First-principles data

With TM, we obtain for tetragonal Sr4Bi2Se (I4/mmm) (remark: doubtful: the gap is so narrow that the bands may be inverted) an effective mass of electrons of 0.06 m₀.

Calculations on rhombohedral Pb3Nb2O8 (R-3m) (constrained to the Ba3Nb2O8 lattice) with DFT-PBEsol yield an effective mass of electrons of 1.62 m₀.

Calculations on triclinic C10HgMn2O10 (P-1) (pressure: 3 GPa) with rev-vdW-DF2 (remark: doubtful) yield an effective mass of electrons of 2.64 m₀.

Calculations on tetragonal CsNa2SbSe4 (I-42m) (ε = +1.6% along [100], all other strain components zero) with PBEsol+D3(BJ) yield an effective mass of electrons of 0.37 m₀.

With r²SCAN+D4, we obtain for orthorhombic C5H3I2N (Fmm2) (remark: doubtful) an effective mass of electrons of 0.93 m₀.

With HSE06+D3, we obtain for AlGaS2 (Cm) (on the lattice of AlGaSe2) an effective mass of electrons of 0.26 m₀.

Calculations on triclinic C16H48Ge4In2P2 (P-1) with r²SCAN+D3(BJ) yield an effective mass of electrons of 0.49 m₀.

With SCAN, we obtain for SnPtSe4 (Imma) (remark: doubtful) an effective mass of electrons of 0.43 m₀.

Calculations on C5FeSe5 (C2/c) (+2% biaxial strain in the (100) plane, other dimensions held) with rVV10 yield an effective mass of electrons of 2.99 m₀.

With HSE06+D3(BJ), we obtain for C2H18ZnN2O12S2 (P-1) (at 1 GPa) an effective mass of electrons of 0.77 m₀.

Calculations on tetragonal Sr4Sb2Se (I4/mmm) with DFT (LDA) yield an effective mass of electrons of 0.10 m₀.

Calculations on PbZnSSe (P63mc) with BEEF-vdW yield an effective mass of electrons of 0.45 m₀.

With r²SCAN+D3(BJ), we obtain for monoclinic indium monotelluride (C2/m) an effective mass of electrons of 0.16 m₀. In the lab, InTe (tetragonal, I4/mcm) shows an electron mass of 0.09 m_e.

With DFT (LDA), we obtain for trigonal W2MoSe4Te2 (P3m1) (biaxial ε∥ = -0.75%, (0001) plane) an effective mass of electrons of 0.47 m₀.

Calculations on tetragonal Y2SiCrO8 (I-4) with MGGAC yield an effective mass of electrons of 3.17 m₀.

With WC, we obtain for tetragonal scheelite bismuth orthovanadate (biaxial ε∥ = +1.6%, (001) plane) an effective mass of electrons of 1.08 m₀.